formula, symmetry, system, theory, remark, calculated electronic band gap [eV]
antiperovskite Ca3SnO, Pm-3m, -0.75% uniaxial strain along [111], DFT-HSE06, doubtful, 0.44
Ni2Zn, #71, -, DFT-r2SCAN, -, 0.00